Calculated properties

- ZrTiAu6 (space group C2/m): r2SCAN calculated band gap 0.00 eV
- trigonal CsGe<sub>2</sub>VBr<sub>8</sub> (space group P-3): r2SCAN+U+rVV10 E<sub>form</sub> -0.97 eV atom⁻¹
- tetragonal Ba<sub>2</sub>CuAu<sub>4</sub>Ga<sub>3</sub> (space group P-4m2): r2SCAN CIE 1976 lightness 84, a* coordinate in CIELAB color space -1, b* value 4, chroma C* 4
- tetragonal GaAl<sub>4</sub> (space group I4/mmm): r2SCAN Ga 4s projected DOS at the Fermi level (states/eV per Ga atom) 0.13, Ga 4p projected DOS at the Fermi level (states/eV per Ga atom) 0.26, Al 3p projected DOS at the Fermi level (states/eV per Al atom) 0.24